Compound	Space group	System	Functional	Remark	Result
Pb4S2SeTe	Pm	neutral Te vacancy, 32-atom simulation cell, with respect to the elemental phases	SevenNet-0 (machine-learned potential)	doubtful: it includes the strain energy of another functional's geometry	defect formation enthalpy ΔH_f 0.84 eV
SnCu3	P63/mmc	-	MS-B86bl	-	D(E) averaged from about 0.4 eV below to about 0.4 eV above E_F 0.261 states/eV per atom
Al3Pt12Ta	P4/mmm	neutral Ta-on-Al antisite defect (site 1 of 2), 32-atom simulation cell	r2SCAN	-	avg. 1NN radial relaxation around the defect (+ outward, − inward) 0.003 Å; maximum host-atom displacement Δr_max 0.110 Å
Zr2Nb2CN3	R3m	(11-20) surface, 7.9 Å film	r2SCAN+D3(BJ)-ATM	-	D(E) averaged from about 0.2 eV below to about 0.2 eV above E_F 0.388 states/eV per atom